Simulation summary

Crystal & Case & Method & Remark & Harmonic frequency [1/cm] \\
\hline
α-cristobalite SiO$_2$(101) slab bearing 4.9 single silanols (≡Si-OH) per square nanometer of surface & band of the antisymmetric Si-O stretch of O bonded to two Si (one mode per cell) at the reacting site before the step O-SiMe3* + ZrCl4 → O-ZrCl3* + SiMe3Cl (earlier: SiMe3(NMe2) binds at O-H and loses NMe2 as HNMe2), lateral cell size 1.6 nm² & GGA-PBEsol & such values missed their lab check in r2SCAN+rVV10 & 1056 \\